Computed values

DFT (PBE) gives the (100) facet of orthorhombic Al1 Ni2 Sb1 (#31) (3.9 Å film) a DOS within ~0.2 eV of E_F of 0.853 states/eV per atom.
DFT (PBE) predicts that a (010) film of FeTe2 (about 9 Å thick, with Se for the outermost Te) has a DOS within ~0.2 eV of E_F of 0.750 states/eV per atom, a degree of spin polarisation around E_F of -25.82 % and a maximum spin magnetic moment on a single atom of 1.285 μB.
DFT (r2SCAN) gives the (100) facet of orthorhombic C1 Cr1 S1 (#31) (5.8 Å film) (remark: doubtful: the cells may differ in a second way, such as a distortion that only some of them made, so their differences needn't come from the stated change) a DOS within ~0.2 eV of E_F of 0.276 states/eV per atom, a degree of spin polarisation around E_F of 5.25 % and a maximum spin magnetic moment on a single atom of 2.158 μB.
DFT (LDA) gives rhombohedral C2 Si1 V1 (#160) a DOS within ~0.2 eV of E_F of 0.532 states/eV per atom and an average Fermi velocity of 2.590 10⁵ m/s.
DFT (PBE) predicts that the (11-20) surface of LaY (R3m) (3.7 Å film) has a DOS within ~0.2 eV of E_F of 2.745 states/eV per atom.
DFT (PBEsol) gives the (11-20) facet of hexagonal N1 Re3 (#187) (5.6 Å film) a DOS within ~0.2 eV of E_F of 0.628 states/eV per atom.
DFT (r2SCAN) gives the (10-10) facet of δ-AuSn (3.8 Å film) a DOS within ~0.2 eV of E_F of 0.630 states/eV per atom.
r2SCAN+rVV10 predicts that the (110) surface of PtCuAl4 (Cmme) (6.6 Å film) has a DOS within ~0.2 eV of E_F of 0.359 states/eV per atom.
DFT (PBE) predicts that the (10-10) facet of hcp Hf (#194) (5.5 Å film) has a DOS within ~0.2 eV of E_F of 1.453 states/eV per atom.
DFT (PBE) gives the (111) facet of blue gold (AuIn2) (7.5 Å film) a DOS within ~0.2 eV of E_F of 0.430 states/eV per atom.
DFT (PBE) predicts that Y2AlSi2 (Immm) has a DOS within ~0.2 eV of E_F of 0.475 states/eV per atom.
DFT (PBEsol) predicts that the (0001) surface of D019 MoCo3 (P63/mmc) (8.2 Å film) has a DOS within ~0.2 eV of E_F of 1.150 states/eV per atom, a degree of spin polarisation around E_F of -37.51 % and a maximum spin magnetic moment on a single atom of 0.733 μB.